Simulation summary

DFT (PBEsol) predicts that CuPt2Cr (P4/mmm) has a polycrystalline P-wave velocity of 4.967 km/s, a transverse sound velocity v_t of the polycrystalline aggregate of 2.747 km/s and an elastic Debye temperature θ_D of 384.3 K.

SevenNet-0 (machine-learned potential) gives AgCa (Pm-3m) a polycrystalline P-wave velocity of 3.536 km/s, a transverse sound velocity v_t of the polycrystalline aggregate of 1.804 km/s and an elastic Debye temperature θ_D of 203.8 K.

HSE06 hybrid DFT predicts that Rh3GaC (Pm-3m) has a polycrystalline P-wave velocity of 6.015 km/s, a transverse sound velocity v_t of the polycrystalline aggregate of 2.948 km/s and an elastic Debye temperature θ_D of 422.1 K.

PET-OMat-S (machine-learned potential) predicts that CrInCs2Cl6 (Fm-3m) (remark: not the ground state) has a polycrystalline P-wave velocity of 3.016 km/s, a transverse sound velocity v_t of the polycrystalline aggregate of 1.598 km/s and an elastic Debye temperature θ_D of 168.2 K.

MACE-MPA-0 (machine-learned potential) gives MnF3 (Pm-3m) a polycrystalline P-wave velocity of 6.448 km/s, a transverse sound velocity v_t of the polycrystalline aggregate of 3.524 km/s and an elastic Debye temperature θ_D of 471.9 K.

DFT (PBEsol) gives Co2Ir3Mo (C2/m) a polycrystalline P-wave velocity of 5.663 km/s, a transverse sound velocity v_t of the polycrystalline aggregate of 3.170 km/s and an elastic Debye temperature θ_D of 445.6 K.

r2SCAN meta-GGA gives Al2MnTa (P4/mmm) (remark: doubtful: it relaxed to a cell whose proportions differ from the given one's by over 8%) a polycrystalline P-wave velocity of 5.455 km/s, a transverse sound velocity v_t of the polycrystalline aggregate of 3.174 km/s and an elastic Debye temperature θ_D of 422.7 K.

GFN1-xTB (tight binding) gives Ir7Ta (Fm-3m) a polycrystalline P-wave velocity of 4.526 km/s, a transverse sound velocity v_t of the polycrystalline aggregate of 2.667 km/s and an elastic Debye temperature θ_D of 359.0 K.